First-principles data

Compound  Space group  Method  Volumetric mass density [g/cc]  Decomposition energy ΔE$_{d}$ (compound minus competing phases) [meV/atom]  Cohesive energy E$_{c}$ [eV/atom]  Total DOS at the Fermi energy [per eV per atom]
NiZn$_{3}$ intermetallic  Pm$\bar{3}$m  r2SCAN  8.42  43  2.43  0.34